CsKPdC2 (space group P3m1) by GGA-PBEsol => incompressibility 34 GPa
RuCo8 intermetallic (space group I4/mmm) by r²SCAN => maximum local spin moment 1.998 Bohr magnetons
SrCu2GeSi (space group I4mm) by r²SCAN => phonon resistivity ρph perpendicular to c at T = 300 K 12.77 μΩ·cm, phonon-limited electrical resistivity ρc at 300 K 7.794 μΩ·cm, dimensionless electron–phonon coupling λel-ph 0.306, electronic mean free path ℓ at 300 K 12.40 nm
scandium indium aluminum nitride (ScInAl2N4) (space group R-3m) by PET-OMat-S+D3(BJ) (machine-learned potential) (remark: without LO-TO splitting) => highest Γ-point phonon frequency 716 cm-1
zirconium aluminum carbide (Zr2AlC) (space group R-3m), at the lattice parameters of Zr2GaC by r²SCAN => basal-plane ρλ 13.54 10⁻¹⁶ Ω m², ρ × λ parallel to the c axis 47.70 10⁻¹⁶ Ω m²
Mn2GeSe4 (space group Cmmm), at the lattice parameters of Mn2SnSe4 by GGA-PBEsol => density of states within about 0.2 eV of the Fermi energy 0.436 states/eV per atom, maximum local spin moment 4.032 Bohr magnetons
Zr2Co2Sn intermetallic (space group Cmmm) by r²SCAN => density of states within about 0.2 eV of the Fermi energy 0.752 states/eV per atom, Hill-averaged shear modulus GH 52.93 GPa, Young's modulus (Voigt–Reuss–Hill average) 139.8 GPa, VRH Poisson's ratio 0.320, longitudinal acoustic velocity (polycrystalline average) 5.008 km s⁻¹, transverse elastic wave velocity in the polycrystal 2.574 km s⁻¹
cubic Laves phase HfCr2 by GGA-PBEsol (remark: without LO-TO splitting) => highest Γ-point phonon frequency 362 cm-1
Pd2AuZn3 intermetallic (space group P4/mmm), +1.5% biaxial strain parallel to (001), zero out-of-plane strain by optB86b-vdW => density of states within about 0.2 eV of the Fermi energy 0.317 states/eV per atom, elastic strain energy 5.491 meV per atom, average in-plane stress (tensile positive) 4.062 GPa
Li3Ga intermetallic (space group Fm-3m), (110) in-plane biaxial strain of -1.2% by WC => density of states within about 0.2 eV of the Fermi energy 0.394 states/eV per atom, avg. Fermi velocity vF 8.099 10⁵ m/s
Al3BP2As2 (space group Pmm2) by r²SCANh => calculated minimum vertical band gap 1.496 eV
SrCaZrPbO6 (space group R3), [1-100] axis strained by +1.6%, remaining dimensions unchanged by GGA-PBEsol => elastic strain energy 2.628 meV per atom, σ (uniaxial, tension positive) 3.730 GPa